First-principles data

| crystal | space group | case | method | result |
|---|---|---|---|---|
| Ba3Sr2Pt | Immm | - | SevenNet-l3i5 (machine-learned potential) | ΔH<sub>f</sub> -0.33 eV per atom |
| delafossite CuInO2 | R-3m | S substituting for O, 6.25% S | r2SCAN | theoretical maximum gap around the Fermi energy 0.670 eV; theoretical HOMO-LUMO gap 0.670 eV |